Crystal; Symmetry; Functional; V/N [Å3/atom]
Zr2V3Ru; P63/mmc; DFT-PBEsol; 16.0
Sr4Ag; #69; PET-OMat-S (machine-learned potential); 44.5
Mg3RhAg2; #123; PET-MAD-S 1.6 (machine-learned potential); 16.7
Ca4H3F5; Pm; DFT-HSE06; 12.3